First-principles data

Task: estimate the RPBE result for the (11-20) face of NiAs-type platinum monobismuthide (space group No. 194).
Answer: H adsorption energy (RPBE) -0.18 eV, adsorption energy of OH calculated with the RPBE functional 0.69 eV and RPBE-calculated ΔE_ads(H) − ΔE_ads(OH) -0.88 eV

Q: What does RPBE give for the (100) face of Ti8CN7 (space group No. 225)?
A: The H adsorption energy (RPBE) is 0.30 eV, the N adsorption energy (RPBE) is 0.04 eV and the RPBE adsorption energy of H relative to that of N is 0.251 eV.

Task: estimate the RPBE result for the (110) surface of half-Heusler NbCoSb (space group F-43m).
Answer: H adsorption energy (RPBE) -0.52 eV, adsorption energy of OH calculated with the RPBE functional -1.217 eV and RPBE-calculated ΔE_ads(H) − ΔE_ads(OH) 0.70 eV

Q: What does RPBE give for the (114) face of Pt4Zn3Al intermetallic (space group No. 139)?
A: The H adsorption energy (RPBE) is -0.21 eV, the adsorption energy of CO calculated with the RPBE functional is -0.976 eV and the RPBE-calculated ΔE_ads(H) − ΔE_ads(CO) is 0.77 eV.